DFT results

## bare rutile SnO2(110), ordered monolayer of the phosphonic acid C4H11O3P (R-PO(OH)2 → RPO3H* + H*, R = butyl, H* on a surface anion), 2.33 molecules per nm², 1 per cell
rev-vdW-DF2 results
remark: this kind of calculation missed its lab check; sensitive to the slab's thickness; such tilts were far too large; protons moved, so the layer isn't quite the equation's product
inclination of the molecular tails to the surface normal: 86 degrees

## shorted metal-ferroelectric-metal structure of Pca2_1 Hf0.5Zr0.5O2(001) with Mo(110) as top and bottom electrodes, down-polarized monodomain film of 8 cation planes, chemically ordered, abrupt contacts, mismatch taken up by straining the bcc Mo, cubic fluorite as the zero of P, top contact with a complete Sc layer replacing the outermost cations and 1/2 O missing per cation replaced
RPBE on r2SCAN+rVV10 geometries results
remark: the same calculation in HSE06 missed its lab check
electron SBH at the interface on the tail side of the polarization vector: 2.33 eV
n-type SBH (polarization into the interface): 1.33 eV
Φ_p (P pointing away from the interface): 1.80 eV
hole SBH at the interface on the head side of the polarization vector: 2.80 eV

## a shorted capacitor of wurtzite AlN (0001) between Pt(111) electrodes, 8 cation planes thick, fcc Pt strained to fit the film, abrupt single-domain model, with 1/3 N removed for each outermost cation at its top interface, polarized toward the top interface
RPBE on r2SCAN+rVV10 geometries results
remark: not checked against measurements; an electrode reconstructed; an electrode reconstructed in the reference capacitor; includes any change in the interface's reconstruction
energy change from the stoichiometric interface (relative to N2 at 0 K, uncorrected): 2.29 eV per N removed

## antipolar orthorhombic (Pbca) ZrO2 with N on 3.12% of the anion sites and compensating vacancies on 1.56% of the O sites, clamped to the polar phase's (111) plane at -2% biaxial strain, in its own lowest orientation, Zr32O61N2 cell
r2SCAN meta-GGA results
remark: not checked against measurements
ΔE relative to the polar Pca2_1 film: -9.8 meV per formula unit